Simulation summary

[DFT-HSE06] c-Si, H–Au complex (H_i–Au_Si), charge +1, spin 1/2, about C1 symmetry, nucleus: Si with 3 Si at 2.33 to 2.36 Å and 1 Au at 2.49 Å, with the most spin: net spin within the atom's Voronoi cell = 0.258 electrons, atomic s spin population ρs (PAW sphere) = 0.013 electrons, PAW-sphere p spin population of the atom = 0.104 electrons
[PBEsol on HSE06 geometries] 4H-SiC (space group P63mc), F on C's site, 4H polytype, charge 0, spin 1/2, on the quasi-cubic site of C, about Cs symmetry, nucleus: Si with 3 C at 1.83 to 1.85 Å, with the most spin: net spin within the atom's Voronoi cell = 0.302 electrons